First-principles data

[HSE06+D3(BJ)] Hf3TeS5 (P31m): computed minimum direct energy gap = 1.991 eV
[GW (G0W0@r2SCAN)] K8NaLi3P4 (Imm2): computed minimum direct energy gap = 1.361 eV
[HSE06 hybrid DFT] Na2CuF4 (P21/c), +1.2% biaxial strain in the (010) plane: maximum local spin moment = 0.811 μB
[MACE-MPA-0 (machine-learned potential)] Sr3Ru2O7 (I4/mmm), biaxially strained by -1% in the (110) plane: strain energy per atom = 1.802 meV/atom, mean in-plane normal stress in the tension-positive convention = -2.162 GPa